DFT results

crystal; symmetry; system; theory; result
Pd3CuGa intermetallic; Cmmm; -; DFT (r2SCAN); "ρ_calc 10.71 g cm⁻³; decomposition energy (negative if stable) 52 meV/atom; E_coh per atom 4.21 eV atom⁻¹; D(E_F) 0.30 per eV per atom"
LiPdAl2 intermetallic; Fm-3m; -; DFT (PBEsol); theoretical E_g 0.00 eV
B2BaO6Pb; R-3; -; r2SCAN+rVV10; "shear modulus μ 35 GPa; E 93 GPa"
Be8Mg7P32Si16W; I-4; -; DFT (r2SCAN); theoretical E_g 0.47 eV
sodium uranium molybdenum oxide Na6UMo4O18; P-1; -; hybrid DFT (HSE06); theoretical E_g^dir 4.26 eV
CoNi2 intermetallic; Immm; -; DFT (r2SCAN); K_0 223 GPa
Ti2VO4; Imma; neutral V vacancy; r2SCAN+U; change in total cell magnetization due to one vacancy -5 μB
HfZn2Al intermetallic; P4/mmm; (110) face; DFT (PBEsol); surface energy 1.99 J/m2
sodium tin fluoride Na3SnF7; Cm; -; r2SCAN+rVV10; formation energy per atom -2.94 eV atom⁻¹
In8MnO28Si7; Cm; -; B3LYP; theoretical E_g 3.00 eV
barium strontium zirconium oxide Ba3SrZr4O12; I4/mmm; -; r2SCAN+rVV10; total magnetic moment per atom 0.00 μ_B/atom
zirconium titanium nitride ZrTiN; Pmmn; (001) face; DFT (r2SCAN); surface energy 1.95 J/m2